Simulation summary

formula & symmetry & case & functional & ΔE_sub [eV] \\
\hline
IrSnSe₄ & C2/m & Cl_Se (next to 1 Ir and 2 Sn), 1 out of 24 & r2SCAN+D3(BJ) & -1.26 \\
Y₃PtIn₅ & P31m & Zn_In (9-fold site), 1 out of 15 & r2SCAN+rVV10 & 0.18 \\